DFT results

## tetragonal VAl<sub>3</sub> (I4/mmm), (001) face, D022 structure, 16.5 Å slab, relaxed in the 1×1 cell, cut between atomic planes 2.06 Å apart, with Al outermost on one side and V and Al on the other, on the side cut with V and Al outermost, for the outermost Al atom
r2SCAN results
remark: r2SCAN probably overstates the clean faces' magnetism
outward displacement from the ideal bulk position: 0.15 angstrom
lateral atomic relaxation from the bulk-truncated position: 0.00 angstrom
Bader charge: -0.08 e
shortest aluminum-vanadium distance: 2.656 angstrom
site-resolved magnetic moment: 0.06 μB

## HfO<sub>2</sub> in the polar orthorhombic Pca2_1 structure with Al replacing 3.12% and Sc replacing 3.12% of the cations, charge-balanced by vacancies on 1.56% of the O sites, zero stress, single Hf<sub>30</sub>AlScO<sub>63</sub> SQS, homogeneous polarization switching via the tetragonal phase
r2SCAN results
remark: not checked against measurements
polarisation switching barrier: 64.1 meV per formula unit
energy of the switched state relative to the initial state, with the dopant sites unchanged: 17.3 meV per formula unit
spontaneous polarization P<sub>s</sub> (half the switched charge along c): 47.3 μC cm⁻²

## unpassivated, adsorbate-free Si(001) surface, 2×1, reaction GeH4(g) → GeH3* + H* (dissociative adsorption; GeH3 goes to the Ge atom and H to the Si atom) at the two atoms of one dimer (bare Si and bare Ge), 2.36 nm² supercell
r2SCAN+rVV10 results
remark: not checked against measurements
precursor-state adsorption energy before reaction (negative = bound): -0.53 eV
reaction energy from separated reactants to product: -2.10 eV

## activated complex through which N2H4 oxidatively adds to RhCl(PF3)2 in the gas phase to yield Rh(NH2)2Cl(PF3)2, reaction path with spin multiplicity 3
ωB97X-D3(BJ) results
remark: a structure keeps a stray imaginary mode
imaginary frequency magnitude: 2253 cm⁻¹
Σq_Hirshfeld (atoms of reactant 1): -0.12 e
spin density summed over the first reactant's atoms: 1.38

## bare Ru(0001), ordered monolayer of the alcohol C12H26O (R-OH → RO* + ½ H2, R = dodecyl)
BEEF-vdW on rev-vdW-DF2 geometries results
remark: this kind of calculation missed its lab check
most favourable monolayer density in terms of energy per molecule (of 3.97, 4.54 and 5.29): 5.29 molecules/nm²

## orthorhombic TiSi<sub>2</sub> (Fddd), point defect B<sub>i</sub>, P_B<sub>2</sub>H<sub>6</sub> = P_H<sub>2</sub> = 1 bar, solid solution only, compounds not considered
r2SCAN results
remark: not checked against measurements
base-10 logarithm of the solid solubility of boron at 100 °C in atoms per matrix atom: -2.4

## Si(100)-(2×1) with one Si–NH<sub>2</sub> and one Si–H on every dimer (same-side NH<sub>2</sub> ordering along the row), reaction N-H* + ZrCl4 → N-ZrCl3* + HCl (first ligand exchange), cell area 1.18 nm²
rev-vdW-DF2//r2SCAN+rVV10 results
remark: not checked against measurements
energy of adsorption of the unreacted species (exothermic taken as negative): -1.66 eV
overall reaction energy ΔE (isolated reactants → isolated products): 0.03 eV
E(separated products) − E(separated reactants) at the best site found: -0.05 eV
net energy change for adsorption plus surface reaction, starting from separated reactants and excluding product desorption: -0.72 eV
ΔE<sub>des</sub> (gaseous product): 0.75 eV

## wurtzite BeO (P6<sub>3</sub>mc), B<sub>Be</sub>–H<sub>i</sub> pair, charge -2, C1 symmetry, atom: the defect's H, with 1 B as neighbours
r2SCAN results
Einstein frequency along the stiffest axis (all other atoms fixed): 2908 cm⁻¹
Einstein-oscillator wavenumber ν̃_E for one atom vibrating along its second-stiffest axis in an otherwise rigid lattice: 1272 cm⁻¹
ν̃_E (softest axis, all other atoms fixed): 1087 cm⁻¹

## amorphous oxide with a metal composition of In:Ga:Zn = 1:3:6, Zn atom (bonded to 5 O; 3.28 Å from the defect) at an O vacancy holding one H (charge -1; as H on metal; the missing O was bonded to 1 Ga and 3 Zn; nearest metals Ga at 1.8 Å, Zn at 1.9 Å, Zn at 2.2 Å, Zn at 2.6 Å and Zn at 3.3 Å)
r2SCAN results
remark: not checked against measurements; a learned potential made the glass; metals trap two of the electrons, and in HSE06 such forms are almost never as stable as charge +1; without the cell's charged background, about 0.2 eV higher per unit of positive charge; with the core hole its sign may differ
Zn 1s XPS binding energy shift (initial-state approximation) referenced to the mean of all Zn sites in the defect-free film: 0.02 eV
initial-state contribution to the Zn 1s binding energy shift, referenced to the same atom with no defect present: 0.10 eV

## W (110), bare, reaction Hf(NMe2)4 → C8H23HfN4* + H* (by C-H scission; Hf(NMe2)4 = tetrakis(dimethylamido)hafnium) at a full inhibitor layer of acetic acid (bound by AcOH → C2H3O2* + ½ H2; 7.4 per nm²), lateral cell area 1.48 nm², under 10 Pa of gas
transition-state theory on r2SCAN+rVV10 results
remark: not checked against measurements; the inhibitors move aside, over an unknown barrier; with estimated vibrations
activation energy of the reaction from the adsorbed state, from the local Arrhenius slope at 250 °C: 2.44 eV
log10 of the pre-exponential factor for the reaction from the adsorbed state in s⁻¹ at 250 °C: 8.5
lg(k/s⁻¹) for the reaction starting from the adsorbed state, 250 °C: -15.0
base-10 logarithm of the reverse rate coefficient in s⁻¹ at 250 °C: 1.7
log10 of the reactive sticking probability at 250 °C: -29.3

## amorphous Ga<sub>2</sub>O<sub>3</sub> (a-Ga<sub>2</sub>O<sub>3</sub>), Ga atom (neighbours O at 1.87, 1.87, 1.89 and 2.02 Å; nearest metal Ga at 2.77 Å; 1.95 Å from the defect) at an O vacancy holding one H (charge 0; as H on metal; the missing O was bonded to 4 Ga; nearest metals Ga at 1.6 Å, Ga at 2.0 Å, Ga at 2.2 Å, Ga at 2.2 Å and Ga at 3.3 Å)
LAK on r2SCAN geometries results
remark: not checked against measurements; a learned potential made the glass; it may ionize in a larger cell; the isotropic part lacks core polarization; this form is never the stable one in HSE06
⁶⁹Ga isotropic hyperfine coupling constant: 859 MHz
gallium-69 principal hyperfine value of least magnitude: 821 MHz
intermediate-magnitude principal value of the ⁶⁹Ga hyperfine tensor: 822 MHz
principal ⁶⁹Ga HFCC (largest in magnitude): 933 MHz

## oxygen vacancy in 2:1:2 amorphous In-Ga-Zn oxide (In:Ga:Zn cation ratio), sample #3, 161 atoms
HSE06 (relaxed in HSE06) results
remark: a learned potential made the glass; not checked against measurements
macroscopic migration barrier, highest saddle on the easiest long-range path minus deepest-site energy, q = +2: 1.35 eV